First-principles data

Sn2CuCoSc2 in P3m1 by r2SCAN -> resistivity times mean free path along worst axis 53.0 ×10⁻¹⁶ Ω m²
Zn2Pt3Nb in P4/mmm by r2SCAN -> resistivity times mean free path along worst axis 12.1 ×10⁻¹⁶ Ω m²
Sc4IrAu3 in P4/mmm by r2SCAN -> resistivity times mean free path along worst axis 10.8 ×10⁻¹⁶ Ω m²
EuLaLiS3 in C2/m by r2SCAN -> resistivity times mean free path along worst axis 498 ×10⁻¹⁶ Ω m²
Zn2Ag10La in Fmmm by r2SCAN -> resistivity times mean free path along worst axis 19.5 ×10⁻¹⁶ Ω m²
Ni5Si3 in C2/c by r2SCAN -> resistivity times mean free path along worst axis 14.7 ×10⁻¹⁶ Ω m²
InNiMg in Fddd by r2SCAN -> resistivity times mean free path along worst axis 31.2 ×10⁻¹⁶ Ω m²
Cu9LaCa2 in R-3m by r2SCAN -> resistivity times mean free path along worst axis 17.8 ×10⁻¹⁶ Ω m²
Pd6Ga2Sb in P-62m by r2SCAN -> resistivity times mean free path along worst axis 15.2 ×10⁻¹⁶ Ω m²
Sc4BSe3 in Cmmm by r2SCAN -> resistivity times mean free path along worst axis 28.4 ×10⁻¹⁶ Ω m²
GaCo3Gd3 in Cmcm by r2SCAN -> resistivity times mean free path along worst axis 29.6 ×10⁻¹⁶ Ω m², spin polarisation of current -26 %
WPt9Ga2 in P4/mmm by r2SCAN -> resistivity times mean free path along worst axis 49.4 ×10⁻¹⁶ Ω m²
Pd2TaTi in P4/mmm by r2SCAN -> resistivity times mean free path along worst axis 11.8 ×10⁻¹⁶ Ω m²
Ir3FeZr2Si4 in P-4m2 by r2SCAN -> resistivity times mean free path along worst axis 47.6 ×10⁻¹⁶ Ω m²
AuPt9Fe2 in P4/mmm by r2SCAN -> resistivity times mean free path along worst axis 13.7 ×10⁻¹⁶ Ω m², spin polarisation of current 27 %
FeMn2S4 in Imma by r2SCAN -> resistivity times mean free path along worst axis 79.3 ×10⁻¹⁶ Ω m², spin polarisation of current 100 %
Ag2Ca3Ge2 in Pbcm by r2SCAN -> resistivity times mean free path along worst axis 200 ×10⁻¹⁶ Ω m²
V3LiI8 in R-3m by r2SCAN+U+rVV10 -> resistivity times mean free path along worst axis 171 ×10⁻¹⁶ Ω m², spin polarisation of current 100 %
CuNi5Ge2 in Pbam by r2SCAN -> resistivity times mean free path along worst axis 18.6 ×10⁻¹⁶ Ω m²
In3AgLa2 in Cm by r2SCAN -> resistivity times mean free path along worst axis 32.5 ×10⁻¹⁶ Ω m², spin polarisation of current 14 %
ZnRhNi6 in Fmmm by r2SCAN -> resistivity times mean free path along worst axis 11.3 ×10⁻¹⁶ Ω m², spin polarisation of current 53 %
Ba2ZnGa5 in Cmcm by r2SCAN -> resistivity times mean free path along worst axis 89.3 ×10⁻¹⁶ Ω m²
Ga5Zn4Mg in C2/m by r2SCAN -> resistivity times mean free path along worst axis 21.0 ×10⁻¹⁶ Ω m²
HfRhIrCu in Pmmm by r2SCAN -> resistivity times mean free path along worst axis 18.5 ×10⁻¹⁶ Ω m²